Simulation summary

We ran DFT-PBEsol on TiO2(B) (C2/m) (+2.4% biaxial strain in the (010) plane) and found that its longest Ti bond length in the first coordination shell is 2.200 angstrom and its out-of-plane strain ε⊥ for the (010) orientation is -1.913 %.